Simulation summary

With SOGGA11, we obtain for Pd substituting for Au in CoAuSn6 [R-3] (1 in 4) a density of electronic states g(E) within roughly 0.4 eV on either side of the Fermi level of 0.560 states/eV per atom.

With SCAN+rVV10, we obtain for Au replacing Al in trigonal AlCo2Si2 [P-3m1, no. 164] (1 out of 6) a density of electronic states g(E) within roughly 0.4 eV on either side of the Fermi level of 0.365 states/eV per atom.

With PBEsol, we obtain for Cu substituting for Co (site 4 of 7) in Co7Pd2Ni [P3m1] (3.57% Cu) a density of electronic states g(E) within roughly 0.4 eV on either side of the Fermi level of 0.977 states/eV per atom, a near-E_F spin polarization of -62.12 %, a net spin magnetic moment per cell of 50.89 μB and a maximum atom-resolved spin moment of 1.818 μB.

Calculations on Al replacing Sn (12-fold site) in monoclinic Sn4Ti6Zr [C2/m, no. 12] (1 out of 12) with r2SCAN+SOC yield a density of electronic states g(E) within roughly 0.4 eV on either side of the Fermi level of 1.014 states/eV per atom.